Simulation summary

DFT (r2SCAN) gives an H atom (neighbours Ga at 1.54 Å (which has 3 O); nearest O at 2.45 and 2.68 Å) at interstitial H (charge -1; as H on metal; nearest metals Ga at 1.5 Å, Ga at 2.6 Å, Ga at 2.9 Å, In at 2.9 Å and Ga at 3.0 Å) in amorphous In-Ga oxide (In:Ga = 1:1) (remark: such values missed their lab check, which had only other elements; a learned potential made the glass; usually not the lowest form at this charge; includes a lasting rearrangement of the glass) a ²H C_Q of 0.081 MHz and a quadrupolar asymmetry of 0.04.
DFT-PBEsol predicts that the band of the bend of SiH bonded to three Si (2 modes per cell) at the reacting site after the step O-H* + O-HfCl3* → (O)2HfCl2* + HCl (earlier: HfCl4 binds at O-H and loses Cl as HCl) on Si(100)-(2×1):H,OH (one of each per dimer, OH at the same end of every dimer in a row) (1.2 nm² cell) (remark: not checked against measurements; the product may have lower forms; rough, from few k-points) has an IR band intensity per simulation cell (sum over both field directions parallel to the surface) of 550 km/mol.